First-principles data

Crystal  Case  Theory  Remark  Δz above the uppermost heavy atom of the adsorbate-free surface [Å]
adsorbate-free Mo (110) facet  O atom (in C10H14CuO4; bonded to C, and to 2 Mo of the surface; O-C 1.32 Å, O-surface Mo 2.17 to 2.22 Å) of the adsorbed product of the step Cu(acac)2 → Cu(acac)* + acac*, coverage 0.89 per nm²  r²SCAN+rVV10  the product may have lower forms  1.8
non-crystalline SiO2 carrying 4.1 OH per nm² of surface  C atom (in a molecule with no bond to the surface; bonded to N and 2 C; C-N 1.36 Å, C-C 1.39 to 1.41 Å) of intact adsorbed benzotriazole, coverage 0.69 per nm²  r²SCAN+rVV10  one small patch, and a learned potential made the glass; the surface is metastable, as it has a lower form  -0.9
non-crystalline Al2O3 carrying 7.2 OH per nm² of surface  Xe atom (no bond to the surface) of reacted XeF2 (split into Xe (with no bond to the surface) and 2 × F (on Al)), coverage 0.90 per nm²  r²SCAN+rVV10  one small patch, and a learned potential made the glass; the surface is metastable, as it has a lower form; other products may be lower  0.9